Computed values

Task: estimate the AM05 result for CsLuTe2 (R-3m, #166).
Answer: lowest optical-branch frequency at the BZ center (negative for an imaginary mode) 52.95 cm⁻¹

Q: What does PBEsol give for ZnGePAs (R3m, #160) (remark: without LO-TO splitting)?
A: The top zone-centre optical mode is 367 cm⁻¹.

Task: estimate the SCAN result for In3Ga3P4As2 (P3m1, #156) (remark: doubtful: it includes the strain energy of another functional's geometry).
Answer: heat of formation -0.3 eV per atom

Q: What does PBEsol give for Rb2SBr4I2 (C2/m, #12)?
A: The heat of formation is -0.9 eV per atom.

Task: estimate the MS1 result for ZrMo2AlN4 (P3m1) (on the lattice of WMo2AlN4).
Answer: density of electronic states g(E) within roughly 0.2 eV on either side of the Fermi level 0.478 states/eV per atom

Q: What does WC give for B2 MgLa (Pm-3m)?
A: The density of electronic states g(E) within roughly 0.2 eV on either side of the Fermi level is 1.011 states/eV per atom and the average electron speed at the Fermi level is 3.748 10⁵ m/s.

Task: estimate the PBEsol+DMFT result for LuNbSi (P4/nmm, #129).
Answer: largest persistent d-electron local moment in the paramagnet 0.096 μ_B, largest equal-time local magnetic moment of any d shell 1.720 μ_B and quasiparticle mass enhancement factor m*/mb 1.036

Task: estimate the PBEsol result for Ag2CdPbO4 (I-42m, #121).
Answer: volume per atom 17 Å³/atom

Task: estimate the PBEsol result for cubic zinc(II) selenide (+1.5% uniaxial strain along [001]).
Answer: lowest optical-branch frequency at the BZ center (negative for an imaginary mode) 206.9 cm⁻¹

Q: What does r2SCAN give for Cd3IrAu2 (P4/mmm, #123)?
A: The lowest optical-branch frequency at the BZ center (negative for an imaginary mode) is 47.41 cm⁻¹.

Task: estimate the PBEsol result for Ga3AlNAs3 (Cm).
Answer: density of electronic states g(E) within roughly 0.2 eV on either side of the Fermi level 0.065 states/eV per atom

Task: estimate the PBEsol result for Zn2Al (Cmmm, #65).
Answer: volume per atom 15 Å³/atom

Task: estimate the LDA result for Ta2VCo3 (R-3m) (remark: doubtful: it includes the strain energy of another functional's geometry).
Answer: heat of formation -0.3 eV per atom

Task: estimate the rVV10 result for TiP2O6F2 (P-3) (remark: doubtful: two programs disagree under rVV10).
Answer: hole effective mass (harmonic mean over directions) 3.563 m_e and Hill-averaged Poisson ratio 0.165

Q: What does HSE06 give for CaMgC2N4 (P2/m) (remark: doubtful: it includes the strain energy of another functional's geometry)?
A: The formation energy referenced to the R-3m phases of MgCN2 and CaCN2 is 30.84 meV per atom.

Q: What does r2SCAN give for AgCuAlGaTe4 (I-4)?
A: The calculated density is 5.578 g cm⁻³, the ⟨dNN⟩ is 2.615 Å, the a-axis length is 6.101 Å, the c is 12.45 Å, the mean bond length at the Al site for 4-fold coordination is 2.659 Å and the mean bond length at the Ga site for 4-fold coordination is 2.668 Å.